Formula, Space group, System, Method, Remark, Theoretical band gap [eV], lab value
tetragonal GaInCuNaTe4, I-4, -, HISS+SOC, -, 1.50, -
rhombohedral Co3MoSi4, R3, -, HSE, -, 0.00, -
rhombohedral PdBaGe2, R-3m, -, HSE, -, 0.00, -
monoclinic Mg3RbCsSiAs4, P2, -, LDA, -, 1.01, -
orthorhombic PdIrO4, Cmmm, -, AM05, -, 0.00, -
monoclinic Zn2Pb3S2Te3, Cm, -, TASK, -, 1.36, -
orthorhombic Co3FeCr2Ta6, Immm, -, HSE, -, 0.00, -
indium vanadate-III, -, "+1.6% [100] uniaxial strain, lateral dimensions fixed", HSE, -, 4.65, -
triclinic ordered ScAl0.75Ga0.25O3, P-1, -, DD-RSH-CAM, -, 8.45, -
rhombohedral MoV2N3, R32, at the lattice parameters of Ta2MoN3, GGA-PBEsol, -, 0.00, -
monoclinic Ti2WO6, C2, -, HSE, doubtful, 0.45, -
triclinic ScIn2YO6, P1, -, r²SCAN, -, 3.10, -
tetragonal ZnMg2O3, I4/mmm, -, HSEsol, -, 4.18, -
monoclinic GaInCdSe2Te2, C2, +2.4% uniaxial deformation along [001], DSH, -, 2.04, -
tetragonal ordered Ga0.8Al0.2As, I-4m2, -, HSE, -, 1.54, "Ga0.8Al0.2As (alloy, F-43m): band gap = 1.76 eV (film, low temperature, -400 mV bias, photocurrent onset)"
monoclinic SbS2, P21, at the lattice parameters of AsS2, r²SCAN+D3(BJ), -, 1.14, -
tetragonal Ga2ZnCuLa, I-4m2, -, HSE, -, 0.00, -
tetragonal ordered Mg0.25Cd0.5Hg0.25Se, I-42m, "+2.4% (001) biaxial strain, out-of-plane dimension fixed", HSE, -, 1.38, -
SrMg2Sb2O8, R-3, -, HSE, -, 3.66, -
rhombohedral ZnRb4As2, R-3m, -, PBE0, -, 1.86, -
monoclinic Hg2CdMg3S6, C2/m, -, DSH, -, 2.97, -
rhombohedral Zr3S2SeTe3, R3, -, rVV10, -, 0.00, -
hexagonal SnInNi2, P-6m2, -, LDA (VWN), -, 0.00, -
orthorhombic CdNa2Br4, Cmmm, -, PBEsol+D3(BJ), -, 3.13, -